First-principles data

* tetragonal Ga$_2$Cu$_2$Dy (space group P4/nmm): DFT (r2SCAN) incompressibility 107 GPa
* KAgIn (space group Cmcm): DFT (r2SCAN) incompressibility 28 GPa
* monoclinic WRb$_2$O$_4$ (space group C2/m): DFT (r2SCAN) incompressibility 29 GPa
* tetragonal AlZnPt$_2$ (space group P4/mmm): DFT (r2SCAN) incompressibility 198 GPa
* Al$_2$MgO$_4$ spinel: r²SCAN+rVV10 incompressibility 203 GPa [expt.: bulk modulus = 197.9 GPa (spinel, 298 K, adiabatic)]
* monoclinic Zr$_6$C$_3$O$_2$ (space group C2/m): DFT (r2SCAN) incompressibility 192 GPa
* rhombohedral CaMgFe$_2$Ti$_2$P$_6$O$_{24}$ (space group R3): r²SCAN+U incompressibility 128 GPa
* rhombohedral Ru$_4$V$_3$Si (space group R$\bar{3}$m): DFT (r2SCAN) incompressibility 266 GPa
* Pd3Ge4 (space group R-3m): DFT (r2SCAN) incompressibility 121 GPa
* rhombohedral Ni$_3$Pa (space group R$\bar{3}$m): DFT (r2SCAN) incompressibility 185 GPa
* rhombohedral Ag$_6$TeO$_8$ (space group R$\bar{3}$): DFT (r2SCAN) incompressibility 46 GPa
* tetragonal HgBeGe$_2$As$_4$ (space group I$\bar{4}$): DFT (r2SCAN) incompressibility 69 GPa